Calculated properties

Within MACE-MPA-0 (machine-learned potential), TiSiO4 (space group P6_3mc) (remark: without LO-TO splitting) is found to have a highest phonon wavenumber at q = 0 (without LO–TO splitting) of 1063 cm⁻¹. Within r²SCAN+D3(BJ), a neutral Br vacancy in Rb2VCl5Br (space group I4mm) (36-atom cell) is found to have a spin polarization near the Fermi level of 99.91 % and a M_tot per cell of 5 μ_B. Within HSEsol, GdPt2Si2(100) (space group P4/nmm) (t_film = 6.3 Å) (remark: doubtful: it includes the strain energy of another functional's geometry) is found to have a surface formation energy of 1.7 J/m^2. Within DFT-PBEsol, Ba8Au2P (space group C2/m) is found to have a Debye characteristic temperature from elastic data of 104.4 K. CaAl2Si2 (space group P6_3/mmc) was studied in DFT-r2SCAN, where its lattice parameter a equals 4.144 Å and its c-axis lattice parameter equals 14.20 Å. Within r²SCAN+D3(BJ), an atomically thin sheet of Ta2Se (space group P4/nmm) (1L nanosheet) is found to have a density of states N(E) averaged over approximately E_F ± 0.2 eV of 0.678 states/eV per atom. Within DFT-PBEsol, Ag13In2(100) (space group P-1) (t_film = 9.9 Å) is found to have a surface formation energy of 1.1 J/m^2. Mn2Se3 (space group R-3) was studied in DFT-PBEsol, where its density of states N(E) averaged over approximately E_F ± 0.4 eV equals 0.705 states/eV per atom, its spin polarization near the Fermi level equals -20.62 % and its maximum site-projected spin moment equals 2.777 μ_B. Within vdW-DF-C09, MoInF6 (space group R-3) is found to have a maximum site-projected spin moment of 2.392 μ_B. Within DFT-r2SCAN, a thin (001)-oriented layer of HfNb2Ge (ca. 8 Å thick, in the ordered crystal's own setting, outermost Nb sites occupied by V) is found to have a WF of 4.2 eV. Ga5P3As2 (space group Imm2) was studied in DFT-PBEsol, where its ΔH_f equals -0.4 eV/atom. Within optB88-vdW, the (110) surface of Mg2Sc2Pd (space group I4/mmm) (4.6 Å film) is found to have a WF of 2.8 eV. Within DFT-PBEsol, the (10-10) surface of Sc3Ru2Ir (space group P-3m1) (3.9 Å film) is found to have a surface formation energy of 2.1 J/m^2. RuCoCuAl(110) (space group F-43m) (t_film = 8.2 Å) was studied in DFT-HSE06, where its calculated band gap E_g equals 0.0 eV. The neutral F_{i} defect in YScO3 (space group R-3) (40-atom host supercell) was studied in DFT-r2SCAN, where its displacement d_max of the most displaced host atom equals 0.812 Å. Rh2NiPtGe2 (space group P-4m2) was studied in DFT-r2SCAN, where its density of states N(E) averaged over approximately E_F ± 0.4 eV equals 0.416 states/eV per atom and its excess enthalpy over a mechanical mixture of F-43m RhPtGe and F-43m RhNiGe equals 13.07 meV per atom. Within WC, TaNbW2 (space group P4mm) is found to have a calculated band gap E_g of 0.0 eV. Within DFT-PBEsol, Zr15SnNb4C8N12 (space group Cm) is found to have a lattice parameter a of 11.22 Å, a b of 6.474 Å and a c-axis lattice parameter of 13.69 Å. The (010) surface of YIr2B2 (space group Fddd) (9.2 Å film) was studied in DFT-r2SCAN, where its WF equals 4.6 eV. TiSe2(001) (space group Fd-3m) (t_film = 7.5 Å) was studied in DFT-PBEsol, where its surface formation energy equals 0.5 J/m^2. Within DFT-PBEsol, the Ag_{Ge} defect in GeSe2 (space group I-42d) (1 out of 10) (remark: doubtful: it relaxed to a cell whose proportions differ from the given one's by over 8%) is found to have a substitution energy E_sub of 2.4 eV. The (010) surface of TiTe (space group Pnma) (11.0 Å film) was studied in DFT-HSE06, where its density of states N(E) averaged over approximately E_F ± 0.2 eV equals 0.375 states/eV per atom. Hg substituting for Ga in Sc3NiGa2Al3 (space group P31m) (1 in 6) was studied in AM05, where its density of states N(E) averaged over approximately E_F ± 0.4 eV equals 0.375 states/eV per atom. A neutral Rh vacancy (11-fold site) in YRh4Ga2Al (space group R-3m) (32-atom cell) was studied in r²SCAN+SOC, where its density of states N(E) averaged over approximately E_F ± 0.4 eV equals 0.305 states/eV per atom. The neutral Pb_{Cd} defect in Pb2CdSe3 (space group P-3m1) (vs. pure elements, 24 atoms/cell) was studied in DFT-r2SCAN, where its ΔE_f equals 0.1 eV. A neutral Zr vacancy (site 2 of 3) in Hf3Zr3Ti2N8 (space group Cm) (48-atom cell, from the pure elements) was studied in DFT-HSE06 (remark: doubtful: it includes the strain energy of another functional's geometry), where its ΔE_f equals 2.3 eV. Within WC, RuRh3(100) (space group I4/mmm) (t_film = 3.8 Å) is found to have a density of states N(E) averaged over approximately E_F ± 0.2 eV of 1.921 states/eV per atom. Within DFT (LDA), AgZnGaS3(010) (space group Cm) (t_film = 3.8 Å) is found to have a VBM depth below vacuum of 6.0 eV. Within rVV10, the Cl_{Se} defect (site 2 of 2) in NbW3S6Se2 (space group P3m1) (1 out of 8) is found to have a density of states N(E) averaged over approximately E_F ± 0.4 eV of 0.307 states/eV per atom. Within DFT-HSE06, the neutral O_{i} defect in Cd3Se2Te (space group I-4m2) (vs. pure elements, 30 atoms/cell) is found to have a ΔE_f of 0.3 eV. Ba2Pt2In(010) (space group C2/c) (t_film = 12.4 Å) was studied in DFT-PBEsol, where its density of states N(E) averaged over approximately E_F ± 0.2 eV equals 0.533 states/eV per atom. The (001) surface of ScCuSe2 (space group C2/m) (11.7 Å film) was studied in BEEF-vdW (remark: doubtful: it includes the strain energy of another functional's geometry), where its surface formation energy equals 0.2 J/m^2.